1. ScPb2NbO6 (space group P4/mmm): PBEsol (remark: doubtful) average electron effective mass 0.43 m_e
2. chalcopyrite silver aluminium telluride, biaxial ε∥ = +3%, (100) plane: mBJ average electron effective mass 0.18 m_e
3. NaInS2 (space group I-42d): OFR2 average electron effective mass 0.29 m_e
4. W2Mo2SeTe7 (space group P3m1), -1% uniaxial strain along [1-100]: HSE06 average electron effective mass 0.66 m_e
5. In2PbMo2O8 (space group R-3m): r2SCAN (remark: doubtful) average electron effective mass 1.97 m_e
6. Pb2Al2O5 (space group Immm): r2SCAN average electron effective mass 0.70 m_e
7. C2H6S2 (space group P2_12_12_1), +4.5% shear, axes [100] and [010]: HISS average electron effective mass 1.38 m_e
8. TlAlPo2 (space group I4/mcm): rSCAN average electron effective mass 0.32 m_e
9. C2F6Zn (space group P2_1/c), under an applied pressure of 2 GPa: rVV10 (remark: doubtful) average electron effective mass 2.14 m_e
10. Sc2LiAgS4 (space group Ima2), in the Sc2LiAgSe4 lattice: r2SCAN (remark: doubtful) average electron effective mass 0.93 m_e
11. LuAuSSe (space group C2/m): PBEsol average electron effective mass 0.14 m_e
12. C4H9NO2Se (space group P-1): r2SCAN+D3(BJ) (remark: doubtful) average electron effective mass 2.10 m_e